Crystal  Space group  System  Theory  Theoretical Eg [eV]
Ba2AgCuTe2F2  P-4m2  pressure: 1 GPa  HSE06  2.37